NiSiO3 in C2/c, (001) surface, 7.3 Å film by r2SCAN => net magnetization 0.40 μB/atom
FeGaAl in I4mm, (110) surface, 10.7 Å film by MGGAC => net magnetization 0.61 μB/atom
Cr1 Ra1 S2, (001) thin film, with a thickness of about 9 Å, orientation given in the ordered crystal's own axes by r2SCAN => net magnetization 1.00 μB/atom
Co1 Cu3 Ni3(112̄0) slab in R3m, 3.7 Å thick layer by r2SCAN => net magnetization 0.66 μB/atom
IrCo2Pt in R-3m, (10-10) surface, 7.6 Å film by r2SCAN => net magnetization 1.26 μB/atom
Ge6 Ta1 V2(001) slab in C222, 13.2 Å thick layer by HSE06 => net magnetization 0.34 μB/atom
I3 Ru1 in P3̄1m by MGGAC => net magnetization 0.25 μB/atom
Ni5 Pd7, (100) thin film, ~11 Å thick by LDA => net magnetization 0.49 μB/atom
Mn2GaB2 in Cmmm by PBEsol => net magnetization 0.15 μB/atom
β-Tm₂Si₂O₇ by r2SCAN (remark: not the ground state) => net magnetization 0.36 μB/atom
Fe2 Ge1, (110) thin film, ~11 Å thick, outermost Fe replaced by Mn by PBEsol => net magnetization 1.30 μB/atom
Br3 Ni1 Rb1(101̄0) slab in P6₃/mmc, 12.5 Å thick layer by r2SCAN+rVV10 (remark: not the ground state) => net magnetization 0.40 μB/atom
Ni4 Zn1(101) slab in I4/m, 8.9 Å thick layer by HSE06 => net magnetization 0.64 μB/atom
Fe1 Ga1 Pt3 in C2/c by PBEsol => net magnetization 0.71 μB/atom
Ge3 Ni2 O8(110) slab in C2/m, 14.6 Å thick layer by PBEsol => net magnetization 0.31 μB/atom
Al2 Fe3 Ge1(101̄0) slab in P6₃/mmc, 4.2 Å thick layer by LDA => net magnetization 1.23 μB/atom
Y2CoNi3Ge4 in P-4m2 by optPBE-vdW => net magnetization 0.09 μB/atom
Cr1 H6 Rb3(110) slab in Fm3̄m, 9.3 Å thick layer by r2SCAN+rVV10 => net magnetization 0.30 μB/atom
half-Heusler GdPdBi by r2SCAN-L => net magnetization 2.33 μB/atom
Au1 Co3 Sn2, (101̄0) thin film, with a thickness of about 11 Å, orientation given in the ordered crystal's own axes by vdW-DF-cx => net magnetization 0.40 μB/atom
Fe5 Ir4 in I4/mmm by r2SCAN+rVV10 (remark: not the ground state) => net magnetization 1.67 μB/atom
scheelite-type EuVO₄(001) slab, 11.3 Å thick layer by HSE06 => net magnetization 1.00 μB/atom
Co5 Hf4 Zr1(110) slab in P4/mmm, 8.8 Å thick layer by HSE06 (remark: doubtful) => net magnetization 0.31 μB/atom
Fe2 Ni3 in C2/m by r2SCAN => net magnetization 1.59 μB/atom [measured: Fe0.4Ni0.6 (alloy, Fm-3m): saturation moment per atom 1.45 μB]